MoHf₂SnS₈ [No. 12], neutral v_S (next to 2 Hf and 1 Mo), 24-atom supercell | r²SCAN-L | DOS near EF (about ±0.4 eV) 0.352 states/eV per atom
ZnCd₄S₅ [No. 160], (11-20) slab, d_slab = 4.0 Å | DFT-PBEsol | EA 3.83 eV
W₄Ti₃ [No. 42], (100) slab, d_slab = 7.9 Å | AM05 | DOS near EF (about ±0.2 eV) 1.160 states/eV per atom
CoCrB [No. 69], (110) slab, d_slab = 5.3 Å | DFT-PBEsol | surface energy per unit area 3.37 J/m²
HgCd₃S₄ [No. 115], Sb_S (next to 4 Cd), 1-in-16 replacement | DFT-r2SCAN | calculated gap between the highest occupied and lowest unoccupied levels 0.000 eV
BiAuPd₂ [No. 225] | vdW-DF3-opt1 | DOS near EF (about ±0.4 eV) 0.376 states/eV per atom
CdHg3Zn2S6 [P3m1], neutral S vacancy (site 6 of 6), 36-atom cell, from the pure elements | DFT-r2SCAN | E_form 2.18 eV
CuNpPO [No. 129], neutral v_Np, 32-atom supercell | vdW-DF2 | DOS near EF (about ±0.4 eV) 0.901 states/eV per atom | spin polarization ratio near the Fermi energy 77.86 % | total magnetic moment per cell 18.28 Bohr magnetons | largest local spin magnetic moment μ_spin 2.925 Bohr magnetons
Ti₄CN₃ [No. 13] | DFT-PBEsol | bulk modulus B 291 GPa
AuIrTi₄ [No. 123] | PET-MAD-S 1.6 (machine-learned potential) (remark: without LO-TO splitting) | maximum zone-center phonon frequency (no LO-TO splitting) 329 1/cm
Al₄Ni₂Ru₃Nb [No. 38], neutral v_Nb, 40-atom host supercell, chemical potentials taken from the elemental phases | OFR2 (remark: doubtful: it includes the strain energy of another functional's geometry) | E_form 1.70 eV
NiLaO₆I [No. 149], (11-20) slab, d_slab = 10.4 Å | r²SCAN+rVV10 | ionization potential 6.06 eV
Mo₃TaGe₄Si₄ [No. 6], Ga_Si (next to 3 Ge, 3 Mo, 2 Si and 2 Ta), 1-in-8 replacement | r²SCAN+rVV10 | energy of substitution 0.79 eV
Hf3Pd4 [R-3], Mn substituting for Hf, 1 in 12 | DFT-PBEsol | a 12.27 Å | lattice constant c 5.500 Å | avg. dopant–NN distance (10 neighbors) 2.797 Å | change in cell volume per atom -1.447 %
MoCs₂OBr₅ [No. 107], F_O, 1-in-4 replacement | r²SCAN+rVV10 | total magnetic moment per cell 5 Bohr magnetons | largest local spin magnetic moment μ_spin 1.207 Bohr magnetons
In₃Hf₅ [No. 193], Zr_Hf (8-fold site), 1-in-20 replacement | DFT-HSE06 (remark: doubtful: it includes the strain energy of another functional's geometry) | energy of substitution -0.23 eV
PdCo₁₃ [No. 8], neutral v_Co (site 7 of 13), in the palladium-rich limit, using a cell of 42 atoms | DFT-r2SCAN | E_form 1.79 eV
Au₂Zr [No. 139], (110) slab, d_slab = 5.0 Å | DFT-PBEsol | DOS near EF (about ±0.2 eV) 0.598 states/eV per atom
MoNbSi [No. 62], (001) slab, d_slab = 12.0 Å | r²SCAN+rVV10 | calculated bandgap 0.00 eV
Ga₄CuCo₅ [No. 123], (101) slab, d_slab = 11.1 Å | DFT-r2SCAN (remark: doubtful) | surface energy per unit area 2.06 J/m²
chalcopyrite CdGeP₂, Sc_Cd, 1-in-8 replacement | DFT-HSE06 (remark: doubtful: it includes the strain energy of another functional's geometry) | energy of substitution -0.75 eV
Zn₂NI [No. 62], (100) slab, d_slab = 9.5 Å | DFT-r2SCAN | EA 4.27 eV
HfFe4Ge6 [I-42m], (001) surface, 8.6 Å film | DFT (LDA) | WF 5.17 eV
Zr₄N₃ [No. 2], Mo_Zr (5-fold site), 1-in-16 replacement | HISS | DOS near EF (about ±0.4 eV) 0.337 states/eV per atom